When the (10-10) surface of CsIBr2 (R-3m) (3.7 Å film) is calculated with LDA (remark: doubtful: it includes the strain energy of another functional's geometry), the surface energy is 0.13 J/m².
When the Ti5C4O (010) surface (Immm) (thickness t = 8.5 Å) is calculated with HSE06, the theoretical band gap is 0.00 eV.
When Pt(Pd) (site 1 of 2) in Pd2In (Pnma) (1 out of 16) is calculated with r2SCAN, the density of states within about 0.4 eV of the Fermi level is 0.364 states/eV per atom.
When Cl(Se) (site 1 of 2) in LaIr4Se8 (R-3m) (1 out of 16) is calculated with r2SCAN, the substitution energy is -0.72 eV.